Calculations on O2 on clean Ir(111) (coverage 0.98 per nm², intact) with RPBE yield a shortest adsorbate–surface O–Ir distance of 1.99 Å.